DFT results

compound & space group & case & method & remark & result \\
\hline
α-germanium & - & pair made of an O interstitial and N at a substitutional site, at the measured lattice, charge 0, spin 1/2, about C1 symmetry, nucleus: Ge with 4 Ge at 2.44 to 2.45 Å, 2.45 Å from the atom with the most spin & r2SCAN on HSE06 geometries & - & N↑ − N↓ in the atom's Voronoi cell 0.042 electrons \\
amorphous InGaZnO4 with 6.9 OH per nm² & - & band of the O-H stretch of OH bonded to Ga and In (one mode per cell) at the reacting site before the step O-H* + MoO2Cl2 → O-MoO2Cl* + HCl, 1.2 nm² cell & GGA-PBEsol & not checked against measurements; one small patch, and a learned potential made the glass; rough, from few k-points & I$_{IR}$ per cell (in-plane, x + y) 37 km/mol \\
OH-terminated m-HfO$_2$($\bar{1}$11) (terminal OH: 2.3 nm⁻², bridging OH: 2.3 nm⁻²) & - & surface O atom (bonded to H and Hf, and to Fe of the adsorbate; accepting an H bond from O; 0.1 Å above the adsorbate-free surface's top heavy atom) beside the adsorbed product of the step Fe(CO)5 → Fe(CO)4* + CO, coverage 0.76 per nm² & r2SCAN+rVV10 & the product may have lower forms & d(O–H) 0.97 Å; d(O–Hf) 2.21 Å; O–Fe(ads) bond length 2.06 Å; r(H···A) as hydrogen-bond acceptor from O–H 1.81 Å \\
bare α-quartz SiO$_2$(0001) closed by siloxane bridges & - & etch step (*O)SiF3 + Cl2(g) → *OCl + SiClF3(g) (Cl2 breaking the last Si-O back bond; once the site has reacted with 3 HF), 1.44 nm² cell & RPBE//r2SCAN+rVV10 & not checked against measurements & reactant adsorption energy (negative if bound) 0.08 eV; E(separated products) − E(separated reactants) 1.08 eV; E(adsorbed products) − E(separated reactants) 1.17 eV; E$_{des}$ of the gaseous product -0.09 eV \\
AlCl3 adsorbed on Al-terminated RuAl(100) precovered with 1.9 dmbd per nm² & - & 1.61 nm² cell, dmbd: 2,3-dimethylbutadiene & RPBE//rev-vdW-DF2 & the same calculation in rev-vdW-DF2 missed its lab check on clean surfaces; the clean surface's cell may differ in width & adsorption energy penalty vs. the clean surface (positive = weaker binding) 0.54 eV \\
Mn segregated to the coincidence interface between Mo(110) and N-terminated wurtzite AlN(000$\bar{1}$) & - & one solute atom per 0.84 nm², matched at 6:5 surface cells, rotated by 19.5°, AlN strained by 1.4% and -0.6% & GGA-PBEsol & the same calculation in r2SCAN missed its lab check; an idealized interface, with no sites tried inside the AlN; includes a transfer of charge that parted faces wouldn't have & Rice-Wang embrittlement energy per solute atom, signed negative for embrittlers and positive for cohesion enhancers, solute ending up on the AlN fracture surface -2.35 eV \\
amorphous In-Ga-Zn-O (In:Ga:Zn = 5:1:3) & - & O atom (neighbours Ga at 1.82 Å (which has 4 O), In at 2.07 Å (5 O), In at 2.19 Å (6 O)), defect-free, quenched sample 5, 1 eV broadening, energy scale calibrated to ZnO's measured peak & r2SCAN with half a core hole & such values missed their lab check; a learned potential made the glass & O K-edge absorption onset at a cross section of 0.25 Mb 531.82 eV; spectral centroid E$_c$ of the oxygen K-edge absorption in the range 528 to 548 eV 539.04 eV; X-ray absorption peak energy E$_p$ (O K edge, 1st of 4 peaks) 534.2 eV; absorption peak position E$_{peak}$ at the O K edge (peak 2 of 4) 537.3 eV; hν at O K-edge XAS peak 3 of 4 539.5 eV; O K-edge XANES peak energy (peak 4 of 4) 543.2 eV \\
SiH3SiHSiH3 adsorbed on Si-terminated MnP-type RhSi(011) (axes b < a < c) precovered with 8.8 Cl per nm² & - & 1.58 nm² cell & RPBE//rev-vdW-DF2 & the same calculation in rev-vdW-DF2 missed its lab check on clean surfaces; an adsorbed state may be short-lived & ΔE$_{form}$ (ref. SiH$_4$(g) and H$_2$(g)) 0.52 eV \\
hexagonal La2O3 & P-3m1 & C on O's site, net spin 1 μB at charge +5 and 0 μB at charge +4, in a metastable form at charge +4 & HISS & one charge is never the lowest (negative U); an unsure charge correction; the host also self-traps holes; such values missed their lab check & E$_{em}$ for hole capture at q = +4 (vertical, if radiative) 1.25 eV; vertical photoionization energy for hole emission from charge state +5 4.60 eV \\
W at the coincidence interface of Cu(111) with N-terminated WC-type TaN(0001) & - & one solute atom per 0.66 nm², matched at 4:3 surface cells, rotated by 30°, TaN strained by -0.6% and -0.6% & RPBE & not checked against measurements; an idealized interface, with no sites tried inside the TaN; the two sides sheared, so it depends on the coverage & lowest segregation energy, referenced to a substitutional site in bulk Cu (negative values favour segregation) -2.39 eV \\
α-alumina & R$\bar{3}$c, No. 167 & Hg substituting for Al, charge 0, spin 1/2, about C1 symmetry & r2SCAN on HSE06 geometries & - & total net spin on aluminum atoms -0.01 electrons; total net spin on mercury atoms 0.23 electrons; total net spin on oxygen atoms 0.78 electrons \\
amorphous GaZnO_x (Ga/Zn = 1/2) & - & O atom (of a hydroxyl; neighbours Ga at 1.92 Å (which has 4 O), Zn at 2.08 Å (4 O), Zn at 2.22 Å (5 O); H at 0.970 Å; 0.97 Å from the defect) at interstitial H (charge +1; as a hydroxyl; nearest metals Ga at 2.4 Å, Zn at 2.5 Å, Zn at 2.6 Å, Ga at 2.8 Å and Zn at 3.1 Å) & r2SCAN with a full core hole & such values missed their lab check; a learned potential made the glass & O K-edge onset energy relative to that of the same atom in the defect-free cell 1.83 eV; ΔE$_{centroid}$ (O K-edge XAS, relative to the same atom without the defect) 0.52 eV \\
amorphous GaZnO_x (Ga/Zn = 1/5) & - & Zn atom (bonded to 4 O; 3.01 Å from the defect) at an O vacancy (charge +2; the missing O was bonded to 1 Ga and 3 Zn; nearest metals Zn at 2.0 Å, Zn at 2.4 Å, Zn at 2.6 Å, Ga at 2.6 Å and Zn at 3.0 Å) & HSE06 on r2SCAN geometries & such values missed their lab check; a learned potential made the glass & C_Q(⁶⁷Zn) -25.2 MHz \\
interstitial H near the interface of amorphous Al2O3 on amorphous SiO2 & - & 2.6 Å into the amorphous Al2O3 from interface 1, bonded to 1 O at charge +1, bonded to 2 Al at charge -1 & TASK & one site in one model; includes a wider rearrangement of the stack; the H stays a proton, with its electrons on the stack's own atoms; its depth differs with its charge; the same calculation in HSE06 missed its lab check & effective correlation energy U_eff at charge state 0 -3.68 eV \\
CaO & Fm-3m & in tension along [111], other stresses relaxed & r²SCAN & past the first instability in r2SCAN & stored elastic energy at 50% elongation 1672.7 meV atom⁻¹ \\
silicon vacancy (V_Si) near the interface of SiO$_2$ with (001)-oriented Si$_{0.75}$Ge$_{0.25}$ coherently strained to silicon & - & 0.9 Å into the Si0.75Ge0.25 from interface 1, at a site bonded to 2 O + 2 Si & HSE & one site in one model; one charge is only metastable; the defect moves or rebonds away from this site; includes a wider rearrangement of the stack; its rebonding leaves an atom further out short of a bond; this method missed its lab check & ε(-1/-2) − E$_{VBM}$, Si$_{0.75}$Ge$_{0.25}$ 1.06 eV; distance below the Si$_{0.75}$Ge$_{0.25}$ CBM of the Fermi level at which charge states -1 and -2 have equal formation energy -0.15 eV; (-1/-2) charge transition level above the VBM of amorphous SiO$_2$ 4.81 eV; energy from the -1/-2 transition level up to the amorphous SiO$_2$ CBM 2.67 eV \\
adsorbate-free Ru (0001) facet & - & F atom (in F3S; bonded to S; F-S 1.69 Å) of reacted SF4 (split into F3S (on Ru) and F (on Ru)), coverage 0.99 per nm² & r2SCAN ΔSCF on r2SCAN+rVV10 geometries & not checked against measurements; other products may be lower & ΔE$_B$(F 1s) + Φ(adsorbate-free surface), relative to the average over 4 F bonded to S in gaseous SF$_4$ -5.21 eV; initial-state part of the F 1s shift (relative to F bonded to S in gaseous SF4, a mean over 4 such atoms, after adding the adsorbate-free surface's work function) -1.71 eV; final-state (screening) part of the F 1s shift (relative to F bonded to S in gaseous SF4, a mean over 4 such atoms, after adding the adsorbate-free surface's work function) -3.50 eV \\
one copper atom incorporated on the nickel sublattice of NiAl at 4.3 Å below the aluminum-terminated (100) face & - & - & RPBE on rescaled rev-vdW-DF2 geometries & the same calculation in rev-vdW-DF2 missed its lab check on pure metals; the clean slab may be magnetic & substitution energy ΔE$_{sub}$ (Cu source: solid Cu, Ni sink: bulk ferromagnetic Ni) 0.86 eV \\
amorphous In-Ga-Zn-O (In:Ga:Zn = 1:4:1) & - & O atom (bonded to 3 Ga; 3.57 Å from the defect) at interstitial H (charge -1; as H on metal; nearest metals Ga at 1.7 Å, Zn at 1.8 Å, Ga at 2.8 Å, Ga at 3.0 Å and Ga at 3.1 Å) & LAK on r2SCAN geometries & such values missed their lab check; a learned potential made the glass; usually not the lowest form at this charge & ¹⁷O quadrupolar coupling constant C_Q 5.27 MHz \\
SiO$_2$/GaN (polar faces) & - & Ga atom (bonded to 3 N at 2.01 to 2.04 Å and 1 Si at 2.48 Å; 1.8 Å from the defect's centre; 0.5 Å into the GaN from the interface at the Ga face (0001) of GaN) at an O vacancy (charge 0; 0.7 Å into the amorphous SiO2 from the interface at the Ga face (0001) of GaN) in a stack & PBEsol ΔSCF on HSE06 geometries & atoms' shifts narrowly missed their lab check; one small model of the interface & Ga 2p core-level shift relative to the mean binding energy inside defect-free GaN -0.37 eV; initial-state part of ΔE$_B$(Ga 2p) w.r.t. the mean E$_B$ of interior sites in GaN with the defect absent -0.30 eV; final-state contribution to the Ga 2p binding-energy shift relative to the mean line inside defect-free GaN -0.07 eV \\
polar orthorhombic (Pca21) HfO2 with C on 1.56% of the anion sites and compensating vacancies on 1.56% of the O sites & - & stress-free, Hf32CO62 cell & r²SCAN & not checked against measurements & average high-frequency dielectric constant ε$_∞$ 4.83 \\
adsorbate-free AlN(10$\bar{1}$0) & - & etch step CCl4(g) → CCl3 (on 2 Al) + Cl (on 1 Al), where the CCl3 is held only through its Cl, with no bond from its C to the surface (CCl4 breaking its C-Cl bond), 0.93 nm² cell & RPBE//r2SCAN+rVV10 & not checked against measurements & activation barrier relative to the adsorbed reactants 0.26 eV; energy of the transition state with respect to the infinitely separated reactants 0.19 eV \\
amorphous InZnO_x (In/Zn = 1/5) & - & O atom (bonded to 1 In and 3 Zn; 2.86 Å from the defect) at interstitial H (charge -1; as a hydroxyl; nearest metals Zn at 2.3 Å, Zn at 2.3 Å, Zn at 2.5 Å, Zn at 2.5 Å and In at 2.6 Å) & r²SCAN & such values missed their lab check; a learned potential made the glass; it may ionize in a larger cell; metals trap two of the electrons, and in HSE06 such forms are almost never as stable as charge +1 & ¹⁷O quadrupolar coupling constant C_Q 2.72 MHz; quadrupolar asymmetry parameter η$_Q$ 0.62 \\
Si(100)-(2×1) surface made up of H–Si–Si–NH$_2$ dimers with all NH$_2$ groups on one side of the row & - & band of the torsion of CH3 bonded to C (mixed with the motion of the slab's own bonds; one mode per cell) at the reacting site after the step N-H* + Hf(NEtMe)4 → N-Hf(NEtMe)3* + HNEtMe, 1.2 nm² cell & GGA-PBEsol & the product may have lower forms; less sure, as it couples to atoms that were held & harmonic frequency 292 cm⁻¹ \\
amorphous In-Ga-Zn-O (In:Ga:Zn = 1:2:1) & - & In atom (bonded to 5 O; to 6 O without the defect; 2.31 Å from the defect) at an O vacancy holding one H (charge +1; as H on metal; the missing O was bonded to 2 In and 1 Ga; nearest metals Ga at 1.9 Å, In at 2.3 Å, In at 2.3 Å, Zn at 3.0 Å and In at 3.7 Å) & LAK on r2SCAN geometries & such values missed their lab check, which had only other elements; a learned potential made the glass & QCC C_Q for In-115 87 MHz \\
GaN(0001) with a mixed termination of 75% Ga–NH$_2$ and 25% Ga–NH$_3$ & - & etch step *Ga + *NH2 + HBr(g) → *Ga-Br + NH3(g) (HBr turning NH2 into NH3), 1.05 nm² cell & rev-vdW-DF2//r2SCAN+rVV10 & not checked against measurements; a higher saddle may lie on the way; the polar slab has an unscreened field; the saddle covers only a later part of the step; the saddle covers only part of the step; the saddle may be that of another motion & reverse barrier from the adsorbed products 0.82 eV \\
stibnite (antimony trisulfide) & - & P substituting for S, on the 4c site with 3 Sb neighbours at a mean 2.72 Å, in the growth that favours it most, with chemical potentials relative to the elements of 0 eV for P and -0.53 eV for S & r2SCAN+rVV10 with HSE06 band edges & not checked against measurements & formation energy with the Fermi level at midgap 0.69 eV \\
aqueous Ge-O scission with H$_3$PO$_4$ as the etching species (GeCl(OH)$_2$-OGeH$_3$ cluster for GeO$_2$) & - & 3 further explicit waters, etchant at 1 mol/L, associative path & B3LYP-D4/C-PCM & this method missed its lab check & rise in G at 25 °C evaluated between the same two points as the ωB97M-V barrier 23.9 kJ mol⁻¹ \\
amorphous In-Ga-Zn-O (In:Ga:Zn = 1:1:4) & - & O atom (bonded to 4 Zn; 3.12 Å from the defect) at interstitial H (charge -1; as a hydroxyl; nearest metals Zn at 2.5 Å, Zn at 2.7 Å, Zn at 2.8 Å, Zn at 2.8 Å and Ga at 3.0 Å) & r²SCAN & such values missed their lab check; a learned potential made the glass; metals trap two of the electrons, and in HSE06 such forms are almost never as stable as charge +1 & ¹⁷O quadrupolar coupling constant C_Q -2.24 MHz; quadrupolar asymmetry parameter η$_Q$ 0.32 \\
clean (010) facet of α-MoO$_3$ & - & ligand transfer O* + SOF2 → O-SOF* + F*, which hands F to a top Mo atom (originally bonded to 6 O), 1.29 nm² cell & r2SCAN+rVV10 & the slab may be too thin & r(F–Mo) for the newly formed bond, product 1.90 Å; r(S–O) for the newly formed bond, product 1.65 Å \\
Ir(111) (clean surface) & - & ordered monolayer of the amine C18H39N (R-NH2 → RNH2*, R = octadecyl), 5.24 molecules per nm², 1 per cell & rev-vdW-DF2 & this kind of calculation missed its lab check; such tilts were far too large & angle between the chain axis and the surface normal 4 ° \\
the gas-phase reaction Hf(CH3O)(MeCp)2(CH3) + SiH3NHSiH3 → Hf(N(SiH3)2)(CH3O)(MeCp)2 + CH4 & - & second reactant: a molecular model of an imide bridge; surface modeled: silicon nitride & PW6B95-D3(BJ)//ωB97X-D3(BJ) & not checked against measurements & enthalpy of the singlet transition state relative to the separated reactants at 298 K 57.6 kJ mol⁻¹ \\